Simulation summary

LuAlTa2O8 [P2] / GGA-PBEsol (remark: doubtful: the cell and its end members may not have kept one structure) / mixing enthalpy with respect to P2/c LuTaO4 and P2/c AlTaO4 50.58 meV atom⁻¹